HSE06 run on ZrRhAuZn (I-4m2) (remark: doubtful: it includes the strain energy of another functional's geometry) finished: enthalpy of formation = -0.7 eV atom⁻¹
BLYP run on MgFeO2 (P4/mmm) finished: enthalpy of formation = -1.9 eV atom⁻¹
rSCAN run on Ti3In (I4/mmm), +1% uniaxial strain along [001] finished: density of states within about 0.2 eV of the Fermi energy = 0.820 states/eV per atom, Fermi-surface average of vF = 2.703 10⁵ m/s
r2SCAN+SOC run on TiMoSi4C6 (Pmm2) finished: density of states within about 0.4 eV of the Fermi energy = 0.227 states/eV per atom
PBEsol run on RbHS (P2_1/m) (remark: without LO-TO splitting) finished: maximum zone-center phonon frequency (no LO-TO splitting) = 2563 1/cm
r2SCAN+rVV10 run on Pb3Zn3Se5Te (P3m1) finished: average volume per atom = 30 A^3/atom
r2SCAN+SOC run on LiMgLaPd2 (F222) finished: calculated band gap = 0.0 eV
r2SCAN run on Pt3GeSi2 (Cm) finished: D_calc = 12.16 g/cc, ⟨dNN⟩ = 2.462 Å, unit cell dimension a = 6.871 Å, length of lattice vector b = 3.969 Å, lattice parameter c = 7.512 Å, lattice parameter β (conventional cell) = 107.8 °
PET-OMat-S (machine-learned potential) run on Pb2Fe2OS2F2 (I4/mmm), -3% biaxial strain in the (001) plane finished: average volume per atom = 17 A^3/atom
PBEsol run on MnIrCu2 (I4/mmm) finished: c12 = 185.9 GPa, c13 = 168.0 GPa, c33 = 261.8 GPa, c44 = 107.4 GPa, maximum site-projected spin moment = 3.340 μ_B, Poisson's ratio from the Hill-averaged bulk and shear moduli = 0.344
r2SCAN run on MgRh2Si (Fm-3m) finished: unit cell dimension a = 5.951 Å, D_calc = 8.138 g/cc, ⟨dNN⟩ = 2.577 Å
MACE-MPA-0 (machine-learned potential) run on ZnHgSe2 (Cm), +1% uniaxial strain along [001] finished: lowest zone-center optical phonon frequency (negative if imaginary) = 18.97 1/cm
HSE06 run on Ti2Pt2Ni2InAl (P-4m2), at 9 GPa finished: lowest zone-center optical phonon frequency (negative if imaginary) = 73.11 1/cm
r2SCAN run on ScIn2AlN4 (R-3m), +3.6% biaxial strain in the (0001) plane, other dimensions held finished: calculated minimum direct band gap = 1.839 eV
r2SCAN run on La2Ga2Te3Se (Pm) finished: average volume per atom = 28 A^3/atom
r2SCAN run on NaBeAs (P4/nmm) finished: frequency of the highest optical mode at Γ in the computed cell = 541.2 1/cm